Task: estimate the PBEsol result for AlMo₂Zr₃N₆ (P3m1) (-3% uniaxial strain along [0001]).
Answer: density of states within about 0.4 eV of the Fermi level 0.376 states/eV per atom and uniaxial stress, positive in tension -17.32 GPa

Q: What does rev-vdW-DF2 give for NbMo (I41/amd)?
A: The density of states within about 0.4 eV of the Fermi level is 0.649 states/eV per atom.

Task: estimate the rev-vdW-DF2 result for Pt5SSe6Te3 (P3m1) (+0.5% biaxial strain in the (0001) plane).
Answer: density of states within about 0.4 eV of the Fermi level 0.358 states/eV per atom, energy relative to the unstrained cell 0.542 meV/atom and mean in-plane stress, positive in tension 0.804 GPa

Q: What does AM05 give for Sn₂Li₇ (Cmmm)?
A: The density of states within about 0.4 eV of the Fermi level is 0.170 states/eV per atom.

Task: estimate the AM05 result for Fe7Pt8Co (Cmmm).
Answer: density of states within about 0.4 eV of the Fermi level 0.828 states/eV per atom, spin polarisation near the Fermi level -39.37 % and largest spin moment on one atom 2.922 μB

Task: estimate the PBE+D3(BJ) result for ScSe (P3̄m1) (+2% biaxial strain in the (0001) plane, other dimensions held).
Answer: density of states within about 0.4 eV of the Fermi level 0.477 states/eV per atom, energy relative to the unstrained cell 7.148 meV/atom and mean in-plane stress, positive in tension 2.593 GPa

Q: What does PBE give for TaTi₃Si₈ (C222)?
A: The density of states within about 0.4 eV of the Fermi level is 0.284 states/eV per atom.

Task: estimate the vdW-DF-cx result for Ni₉FeMn₂ (Cmmm) (+2% biaxial strain in the (001) plane).
Answer: density of states within about 0.4 eV of the Fermi level 0.909 states/eV per atom, spin polarisation near the Fermi level -9.37 % and largest spin moment on one atom 3.204 μB

Task: estimate the revPBE result for Sn₆C₅ (C2/m).
Answer: density of states within about 0.4 eV of the Fermi level 0.290 states/eV per atom

Task: estimate the LDA result for Hf2Mo2S3Te5 (Pm).
Answer: density of states within about 0.4 eV of the Fermi level 0.414 states/eV per atom

Task: estimate the revPBE result for Na₅In₃O₄ (Pmm2) (remark: doubtful).
Answer: density of states within about 0.4 eV of the Fermi level 0.125 states/eV per atom

Task: estimate the MS2 result for HfNbV2O8 (C2/m) (no spin) (remark: doubtful).
Answer: density of states within about 0.4 eV of the Fermi level 0.806 states/eV per atom

Task: estimate the LDA result for MoTi₂Hf₃N₆ (Pm).
Answer: density of states within about 0.4 eV of the Fermi level 0.378 states/eV per atom

Q: What does PBE+D3(BJ) give for GaB₅N₃P₃ (Amm2) (at 1.5 GPa)?
A: The density of states within about 0.4 eV of the Fermi level is 0.028 states/eV per atom.

Task: estimate the PBEsol result for Ni₃CoSi₈ (Pmmm) (-1% biaxial strain in the (001) plane).
Answer: density of states within about 0.4 eV of the Fermi level 0.207 states/eV per atom

Q: What does rSCAN give for TaNbN2 (Amm2)?
A: The density of states within about 0.4 eV of the Fermi level is 0.071 states/eV per atom.

Q: What does vdW-DF-cx give for BiInAg₉Au (Pm)?
A: The density of states within about 0.4 eV of the Fermi level is 0.275 states/eV per atom.

Q: What does PBEsol give for Co₄NbTa (P6̄m2) (+1.2% biaxial strain in the (0001) plane)?
A: The density of states within about 0.4 eV of the Fermi level is 1.384 states/eV per atom, the spin polarisation near the Fermi level is -10.25 % and the energy relative to the unstrained cell is 3.776 meV/atom.

Task: estimate the PBE result for Nb₅P₆ (P6₃/mcm).
Answer: density of states within about 0.4 eV of the Fermi level 0.481 states/eV per atom

Q: What does AM05+U give for V₃MnLi₂O₈ (R3̄m) (at 2 GPa)?
A: The density of states within about 0.4 eV of the Fermi level is 0.163 states/eV per atom, the spin polarisation near the Fermi level is 99.95 % and the largest spin moment on one atom is 3.779 μB.

Q: What does r²SCAN+D3(BJ) give for ScB5N6 (P3m1) (remark: doubtful)?
A: The density of states within about 0.4 eV of the Fermi level is 0.098 states/eV per atom.

Q: What does PBE+D3(BJ) give for Al₃In₃N₄P₂ (P3m1)?
A: The density of states within about 0.4 eV of the Fermi level is 0.203 states/eV per atom.

Q: What does revTPSS give for SiSn (C222)?
A: The density of states within about 0.4 eV of the Fermi level is 0.428 states/eV per atom.

Q: What does WC give for NiPdGeSi (Pm) (at 3 GPa)?
A: The density of states within about 0.4 eV of the Fermi level is 0.280 states/eV per atom.

Task: estimate the PBE result for Ru₂TiCrO₈ (P2/m) (on the lattice of WTiRu2O8) (remark: doubtful).
Answer: density of states within about 0.4 eV of the Fermi level 0.786 states/eV per atom

Task: estimate the PBE result for MnLiCs₂C₆N₆ (Fm3̄m) (-1% uniaxial strain along [110]) (remark: doubtful).
Answer: density of states within about 0.4 eV of the Fermi level 0.233 states/eV per atom and spin polarisation near the Fermi level -100 %

Task: estimate the PBE result for Ta₅P₆ (P6₃/mcm).
Answer: density of states within about 0.4 eV of the Fermi level 0.394 states/eV per atom

Q: What does r2SCAN give for Ni₃IrSi₄ (Cc) (+1.6% uniaxial strain along [001], other dimensions held)?
A: The density of states within about 0.4 eV of the Fermi level is 0.271 states/eV per atom, the energy relative to the unstrained cell is 3.156 meV/atom and the uniaxial stress, positive in tension is 5.050 GPa.

Task: estimate the rVV10 result for Ta₂Si₄C₅ (R3̄m) (at 1.5 GPa).
Answer: density of states within about 0.4 eV of the Fermi level 0.182 states/eV per atom

Q: What does rVV10 give for SnFe₂Mn (P4/mmm)?
A: The density of states within about 0.4 eV of the Fermi level is 0.971 states/eV per atom, the spin polarisation near the Fermi level is 1.94 % and the largest spin moment on one atom is 2.656 μB.

Task: estimate the r²SCAN+D3(BJ)-ATM result for Nb₃TaS₈ (P2/m).
Answer: density of states within about 0.4 eV of the Fermi level 0.544 states/eV per atom

Q: What does PBEsol give for Re₂MoO₉ (P4/mmm) (-2% biaxial strain in the (100) plane) (remark: doubtful)?
A: The density of states within about 0.4 eV of the Fermi level is 0.157 states/eV per atom and the energy relative to the unstrained cell is 24.89 meV/atom.